Calculated properties

Within HISS, a Ge dangling bond bonded to two Si atoms and one Ge atom near the interface between SiO2 and fully relaxed Si0.25Ge0.75(001) (1.4 Å into the Si0.25Ge0.75 from interface 1, total charge 0, reaction: Ge• + NH3 → Ge-NH2 + H) (remark: one path at one site in one model; the bonds that change differ from those named; the released atom ends up bonded, not free; an end point may not be fully relaxed; the path dips below its start; not checked against measurements) is found to have an energy change from the isolated neutral dangling bond and gaseous NH3 to the initial state of 0.36 eV.